Calculations on AgBaB3S6 (Cc) with r2SCAN yield a Bader partial charge averaged over Ag sites of 0.46 e, a Bader partial charge averaged over Ba sites of 1.55 e, a Bader partial charge averaged over B sites of 1.77 e and a Bader partial charge averaged over S sites of -1.22 e.

With r2SCAN, we obtain for Ru2ZnGa2 (P4/mbm) a Bader partial charge averaged over Ru sites of -0.58 e, a Bader partial charge averaged over Zn sites of 0.32 e and a Bader partial charge averaged over Ga sites of 0.42 e.

With r2SCAN, we obtain for SrAgZn11 (C2/m) a Bader partial charge averaged over Sr sites of 1.31 e, a Bader partial charge averaged over Ag sites of -0.52 e and a Bader partial charge averaged over Zn sites of -0.07 e.

With r2SCAN, we obtain for InPd3Sr3 (Cmcm) a Bader partial charge averaged over Sr sites of 1.30 e, a Bader partial charge averaged over Pd sites of -1.23 e and a Bader partial charge averaged over In sites of -0.21 e.

Calculations on Rh3Zr2Ge (P63/mmc) with r2SCAN yield a Bader partial charge averaged over Zr sites of 1.57 e, a Bader partial charge averaged over Rh sites of -1.01 e and a Bader partial charge averaged over Ge sites of -0.11 e.

Calculations on ThK2Se3 (C2/m) with r2SCAN+rVV10 yield a Bader partial charge averaged over K sites of 0.80 e, a Bader partial charge averaged over Th sites of 2.26 e and a Bader partial charge averaged over Se sites of -1.29 e.

Calculations on CsRb2MoCl6 (Pmmn) with r2SCAN+U+rVV10 yield a Bader partial charge averaged over Cs sites of 0.88 e, a Bader partial charge averaged over Rb sites of 0.88 e, a Bader partial charge averaged over Mo sites of 1.75 e and a Bader partial charge averaged over Cl sites of -0.73 e.

Calculations on K2Au2ThSe4 (C2/m) with r2SCAN+rVV10 yield a Bader partial charge averaged over K sites of 0.81 e, a Bader partial charge averaged over Au sites of -0.12 e, a Bader partial charge averaged over Th sites of 2.20 e and a Bader partial charge averaged over Se sites of -0.89 e.

With r2SCAN+rVV10, we obtain for C6H5Br3Se (C2/c) a Bader partial charge averaged over C sites of -0.06 e, a Bader partial charge averaged over H sites of 0.07 e, a Bader partial charge averaged over Se sites of 0.69 e and a Bader partial charge averaged over Br sites of -0.24 e.

With r2SCAN, we obtain for W3Ta (Cmcm) a Bader partial charge averaged over Ta sites of 0.78 e and a Bader partial charge averaged over W sites of -0.26 e.

Calculations on Rh4Mg3As (I4/mmm) with r2SCAN yield a Bader partial charge averaged over Mg sites of 1.60 e, a Bader partial charge averaged over Rh sites of -1.18 e and a Bader partial charge averaged over As sites of -0.08 e.

With r2SCAN+U, we obtain for FrNiO2 (C2/m) a Bader partial charge averaged over Fr sites of 0.88 e, a Bader partial charge averaged over Ni sites of 1.26 e and a Bader partial charge averaged over O sites of -1.07 e.

Calculations on Sn3Ca5O (I4/mcm) with r2SCAN yield a Bader partial charge averaged over Ca sites of 1.39 e, a Bader partial charge averaged over Sn sites of -1.81 e and a Bader partial charge averaged over O sites of -1.52 e.

Calculations on CuRhLaCa (Amm2) with r2SCAN yield a Bader partial charge averaged over Ca sites of 1.31 e, a Bader partial charge averaged over La sites of 1.24 e, a Bader partial charge averaged over Rh sites of -1.57 e and a Bader partial charge averaged over Cu sites of -0.98 e.

With r2SCAN, we obtain for SrIrTeO6 (P312) a Bader partial charge averaged over Sr sites of 1.72 e, a Bader partial charge averaged over Ir sites of 1.82 e, a Bader partial charge averaged over Te sites of 3.29 e and a Bader partial charge averaged over O sites of -1.14 e.

Calculations on KNiUS3 (Cmcm) with r2SCAN yield a Bader partial charge averaged over K sites of 0.84 e, a Bader partial charge averaged over Ni sites of 0.40 e, a Bader partial charge averaged over U sites of 2.03 e and a Bader partial charge averaged over S sites of -1.09 e.

Calculations on SnTl2La (P4/mmm) with r2SCAN yield a Bader partial charge averaged over La sites of 1.36 e, a Bader partial charge averaged over Tl sites of -0.37 e and a Bader partial charge averaged over Sn sites of -0.62 e.

With r2SCAN, we obtain for Mo3V5 (P4/mmm) a Bader partial charge averaged over V sites of 0.45 e and a Bader partial charge averaged over Mo sites of -0.76 e.

Calculations on Co5FeMn6 (Immm) with r2SCAN yield a Bader partial charge averaged over Mn sites of 0.44 e, a Bader partial charge averaged over Fe sites of -0.25 e and a Bader partial charge averaged over Co sites of -0.48 e.

With r2SCAN, we obtain for ZnRuBaP (P4/nmm) a Bader partial charge averaged over Ba sites of 1.22 e, a Bader partial charge averaged over Ru sites of -0.14 e, a Bader partial charge averaged over Zn sites of -0.41 e and a Bader partial charge averaged over P sites of -0.68 e.

With r2SCAN, we obtain for Y3Au4Zn4 (Immm) a Bader partial charge averaged over Y sites of 1.79 e, a Bader partial charge averaged over Au sites of -1.38 e and a Bader partial charge averaged over Zn sites of 0.03 e.

Calculations on celestine (SrSO4) (Pnma) with r2SCAN yield a Bader partial charge averaged over Sr sites of 1.74 e, a Bader partial charge averaged over S sites of 4.08 e and a Bader partial charge averaged over O sites of -1.45 e.

With r2SCAN, we obtain for Al5O6(BO3) (Cmc21) a Bader partial charge averaged over Al sites of 2.59 e, a Bader partial charge averaged over B sites of 2.43 e and a Bader partial charge averaged over O sites of -1.71 e.

Calculations on RaBrCl (Pnma) with r2SCAN+rVV10 yield a Bader partial charge averaged over Ra sites of 1.63 e, a Bader partial charge averaged over Br sites of -0.80 e and a Bader partial charge averaged over Cl sites of -0.83 e.